{"compound": "glassy InGaZnO4", "system": "O atom (bonded to 2 In and 1 Ga; 3.13 Å from the defect) at an O vacancy holding one H (charge -1; as H on metal; the missing O was bonded to 2 In and 1 Zn; nearest metals In at 1.9 Å, Zn at 2.2 Å, In at 2.2 Å, Ga at 3.3 Å and Ga at 3.6 Å)", "method": "LAK on r2SCAN geometries", "remark": "such values missed their lab check; a learned potential made the glass; it may ionize in a larger cell; metals trap two of the electrons, and in HSE06 such forms are almost never as stable as charge +1; includes a lasting rearrangement of the glass", "quadrupole coupling C_Q of ¹⁷O [MHz]": 4.11}